DFT results

When the saddle point for the gas-phase AlF$_{3}$ + HI → AlF$_{2}$I + HF protonolysis reaction (singlet path) is calculated with ωB97X-D3(BJ), the abs(ν$_{imag}$) is 774 cm^-1 and the net Hirshfeld charge on the first reactant moiety is -0.18 e. When the transition state of the gas-phase reaction Al(CH3CH(CH3)O)(CH3)2 + Si(OOH)(OSiH3)3 → Al(OOSi(OSiH3)3)(CH3CH(CH3)O)(CH3) + CH4 (singlet path; second reactant: a molecular model of a hydroperoxide; surface modeled: silica) is calculated with ωB97X-D3(BJ) (remark: another of the model's groups binds in the highest saddle, which may lie too low), the abs(ν$_{imag}$) is 1189 cm^-1, the r_Al–H (extra reactant–reactant bond) is 1.84 Å, the Al-H Mayer bond order (extra bond between the reactants) is 0.14, the r_Al–O (extra reactant–reactant bond) is 1.87 Å, the Al-O Mayer bond order (extra bond between the reactants) is 0.61 and the r_O–Si (extra reactant–reactant bond) is 1.95 Å. We ran ωB97X-D3(BJ) on the transition state of the gas-phase ligand exchange Mo(N(CH3)2)4 + BH3 → MoH(N(CH3)2)3 + BH2N(CH3)2 (triplet path, step 2 of 2) and found that its abs(ν$_{imag}$) is 175 cm^-1, its r_Mo–B (extra reactant–reactant bond) is 2.38 Å, its Mo-B Mayer bond order (extra bond between the reactants) is 0.36, its r_Mo–H (extra reactant–reactant bond) is 2.10 Å, its Mo-H Mayer bond order (extra bond between the reactants) is 0.20 and its net Hirshfeld charge on the first reactant moiety is 0.23 e. When the transition state of the gas-phase reaction MoCp2 + Si(NH2)4 → MoH(NHSi(NH2)3)Cp2 (triplet path; second reactant: a molecular model of an amino group; surface modeled: silicon nitride) is calculated with ωB97X-D3(BJ), the abs(ν$_{imag}$) is 1327 cm^-1, the net Hirshfeld charge on the first reactant moiety is 0.10 e and the integrated spin density on the atoms of reactant 1 is 1.82. When the transition state of the gas-phase ligand exchange Rh(acac)(cod) + Si2H6 → RhH(cod) + CH3C(O)CHC(CH3)OSiH2SiH3 (singlet path; acac: acetylacetonate, cod: 1,5-cyclooctadiene) is calculated with ωB97X-D3(BJ), the abs(ν$_{imag}$) is 120 cm^-1, the r_Rh–Si (extra reactant–reactant bond) is 2.77 Å, the Rh-Si Mayer bond order (extra bond between the reactants) is 0.22 and the net Hirshfeld charge on the first reactant moiety is 0.15 e. We ran ωB97X-D3(BJ) on the transition state of the gas-phase oxidative addition Ru(C2H5)Cp(CO) + HCl → RuH(C2H5)CpCl(CO) (singlet path) and found that its abs(ν$_{imag}$) is 557 cm^-1 and its net Hirshfeld charge on the first reactant moiety is -0.13 e. We ran ωB97X-D3(BJ) on the transition state of the gas-phase reaction MoO2Br2 + SiF(OSiH3)3 → MoO(OSi(OSiH3)3)Br2F (singlet path; second reactant: a molecular model of a fluoride; surface modeled: silica) and found that its abs(ν$_{imag}$) is 88 cm^-1 and its net Hirshfeld charge on the first reactant moiety is 0.21 e. We ran ωB97X-D3(BJ) on the transition state of the gas-phase abstraction Ru(C2H5)Cp(CO)2 + OH → Ru(C2H4)Cp(CO)2 + H2O (doublet path) and found that its abs(ν$_{imag}$) is 400 cm^-1, its net Hirshfeld charge on the first reactant moiety is 0.09 e and its integrated spin density on the atoms of reactant 1 is 0.30.